## slab of Si(100)-(2×1) with each dimer atom capped by one H and HCl subsequently added at an areal density of 2.5 nm⁻², recoil ejection of SiHCl from the surface, kick along the outward normal to the group SiHCl as a whole, which has 2 Si-Si bonds to the surface and whose Si lies 3.12 Å below the highest atom, 1.18 nm² cell at 0 K
r2SCAN molecular dynamics results
remark: not checked against measurements
kinetic energy left in the outward centre-of-mass motion of SiHCl once free of the surface, estimated for a recoil of 7.115 eV: 0.33 eV
kinetic energy left in the outward centre-of-mass motion of SiHCl once free of the surface, estimated for a recoil of 7.479 eV: 0.75 eV
kinetic energy left in the outward centre-of-mass motion of SiHCl once free of the surface, estimated for a recoil of 8.461 eV: 1.67 eV